- a single Cu adatom on Al(111) with Co in a quarter of its top layer: PBEsol (remark: the clean slab's structure differs between functionals; the added element's arrangement is assumed) distance to the nearest Co atom (at the easiest hop's saddle) 2.31 Å, height above the clean surface's outermost atom (at the easiest hop's saddle) 0.97 Å, Bader charge (at the easiest hop's saddle) -0.69 e, magnitude of its Hirshfeld spin moment (at the easiest hop's saddle) 0.00 μB